Calculated properties

| formula | symmetry | system | functional | static dielectric constant |
|---|---|---|---|---|
| ScAlO3 | P21/m, monoclinic | -3% biaxial strain in the (100) plane | r2SCAN meta-GGA | 9.3 |